At the r²SCAN level, intermetallic ErTi2Ga4 [I4/mmm] shows a rms displacement along one axis at 0 K (Er) of 0.035 Å, a rms displacement along one axis at 0 K (Ti) of 0.043 Å and a rms displacement along one axis at 0 K (Ga) of 0.044 Å.
At the r²SCAN+rVV10 level, DyCo(CN)6·4H2O [Cmcm] shows a mean phonon frequency (Dy) of 134 cm-1, a mean phonon frequency (Co) of 357 cm-1, a mean phonon frequency (C) of 746 cm-1, a mean phonon frequency (O) of 380 cm-1, a mean phonon frequency (N) of 557 cm-1 and a mean phonon frequency (H) of 1662 cm-1.
At the HSE06 level, holes in ErCuPb [P63mc] shows a Seebeck coefficient at 600 K (doping 1e+18 per cm³) of -19 μV/K, a Seebeck coefficient at 600 K (doping 1e+19 per cm³) of -19 μV/K, a Seebeck coefficient at 600 K (doping 1e+20 per cm³) of -19 μV/K and a Seebeck coefficient at 600 K (doping 1e+21 per cm³) of 1 μV/K.
According to HSE06 + spin-orbit coupling, MgHg2CdTe4 (magnesium mercury cadmium telluride) [I-42m] has a undoped conductivity over relaxation time (a, 600 K) of 0.00085 ×10¹⁸ per Ω m s, a undoped conductivity over relaxation time (a, 900 K) of 0.024 ×10¹⁸ per Ω m s, a undoped conductivity over relaxation time (c, 600 K) of 0.00078 ×10¹⁸ per Ω m s and a undoped conductivity over relaxation time (c, 900 K) of 0.022 ×10¹⁸ per Ω m s.
According to r²SCAN, Cu2WO5 [C2/m] has a vibrational free energy (50 K) of 65 meV/atom, a vibrational free energy (100 K) of 62 meV/atom, a vibrational free energy (200 K) of 50 meV/atom, a vibrational free energy (298 K) of 30 meV/atom, a vibrational free energy (600 K) of -69 meV/atom and a vibrational free energy (1000 K) of -254 meV/atom.
At the r²SCAN level, AgAsSe2 [R-3m] shows a nearest neighbours (As–Se) of 2.73 Å and a nearest neighbours (Ag–Se) of 2.83 Å.
At the r²SCAN level, RuIrF6 [R-3] (at 600 K) shows a median free path (heat carriers) of 23 nm, a median speed (heat carriers) of 3.2 km/s and a median lifetime (heat carriers) of 6.5 ps.
At the r²SCAN + spin-orbit coupling level, NaBa4Bi3O12 [Im-3m] (remark: The undoped crystal's own electrons and holes change the coefficient by 10 μV/K or more up to 10¹⁸ per cm³ at 900 K, and the second set's often at heavier doping and lower temperature too. Those values hang on the gap, and on giving electrons and holes the same relaxation time. r2SCAN usually makes a gap too narrow. HSE06 gives these bands a gap of 2.13 eV) shows a undoped Seebeck coefficient with scattering by density of states (900 K) of -596 μV/K.